| crystal | space group | functional | mean atomic volume [Å³ per atom] |
|---|---|---|---|
| Ta-Al compound TaAl$_5$ | Cm | GAM | 15.7 |